First-principles data

Compound & Space group & Case & Theory & Remark & Surface energy [J/m²] \\
\hline
CdZnSSe(11$\bar{2}$0) surface & P3m1 & thickness t = 6.1 Å & MACE-MPA-0 (machine-learned potential) & - & 0.2 \\
KLaHf$_2$O$_6$(1 0 0) surface & I$\bar{4}$2m & thickness t = 11.4 Å & SevenNet-l3i5 (machine-learned potential) & - & 1.0 \\
Bi$_2$O$_2$Se(1 0 1) surface & I4/mmm & thickness t = 11.1 Å & PBEsol & - & 0.5 \\
Zr$_2$CN(1 1 0) surface & P4/mmm & thickness t = 9.3 Å & PBE & - & 1.4 \\
Ti$_2$Ag(0 0 1) surface & I4/mmm & thickness t = 11.9 Å & PET-MAD-S 1.6 (machine-learned potential) & - & 3.1 \\
CdZnSe2 & R3m & (11-20) surface, 6.2 Å film & PET-OMat-S (machine-learned potential) & - & 0.3 \\
NaFeAs & P4/nmm & (100) surface, 5.9 Å film & r²SCAN & doubtful: it includes the strain energy of another functional's geometry & 1.1 \\
Zr$_2$AlC MAX phase(11$\bar{2}$0) surface & - & thickness t = 4.9 Å & LDA & - & 2.3 \\
B19 TiPt & Pmma & (001) surface, 4.8 Å film & PW91 & doubtful: it includes the strain energy of another functional's geometry & 1.7 \\
SnO$_2$(0 1 0) surface & Pbca & thickness t = 4.8 Å & PBE+D3 & doubtful: it includes the strain energy of another functional's geometry & 1.2 \\
Sc$_2$TaNbN$_4$(11$\bar{2}$0) surface & P$\bar{6}$m2 & thickness t = 4.6 Å & PBE & - & 2.7 \\
half-Heusler TiNiSi(1 1 0) surface & - & thickness t = 3.9 Å & SevenNet-l3i5 (machine-learned potential) & - & 1.9 \\
B3 AlSb(1 1 0) surface & - & thickness t = 6.5 Å & PBEsol & - & 0.7 \\
cinnabar-type HgTe(10$\bar{1}$0) surface & - & thickness t = 9.6 Å & r²SCAN & doubtful: it includes the strain energy of another functional's geometry & 0.4 \\
MgHg$_2$S$_3$(11$\bar{2}$0) surface & P3m1 & thickness t = 8.2 Å & PBEsol+D3(BJ) & doubtful: it includes the strain energy of another functional's geometry & 0.6 \\
alpha-quartz GeO$_2$(0001) surface & - & thickness t = 11.4 Å & r²SCAN & - & 0.7 \\
AuPb$_2$Sn$_2$(1 0 0) surface & Aea2 & thickness t = 6.9 Å & PBEsol & - & 0.7 \\
Y$_2$Ni$_2$Ge(1 0 0) surface & Immm & thickness t = 6.1 Å & PBEsol & - & 1.5 \\
Ta$_4$SeS(1 1 0) surface & P4mm & thickness t = 9.4 Å & PET-MAD-S 1.6 (machine-learned potential) & - & 1.5 \\
W$_2$AlN(10$\bar{1}$0) surface & P6$_3$/mmc & thickness t = 7.4 Å & PBE & - & 2.5 \\
FeB-type TiSi(0 0 1) surface & - & thickness t = 10.0 Å & LDA & doubtful: it includes the strain energy of another functional's geometry & 2.8 \\
Ga$_2$Al$_3$Sb$_5$(0 1 0) surface & Cm & thickness t = 6.6 Å & PET-OMat-S (machine-learned potential) & - & 0.5 \\
MoCo$_3$(1 1 1) surface & Pm$\bar{3}$m & thickness t = 8.2 Å & PBE & doubtful: it includes the strain energy of another functional's geometry & 2.5 \\
CaCd$_2$As$_2$(11$\bar{2}$0) surface & P$\bar{3}$m1 & thickness t = 6.7 Å & PBE+D3 & doubtful: it includes the strain energy of another functional's geometry & 0.9 \\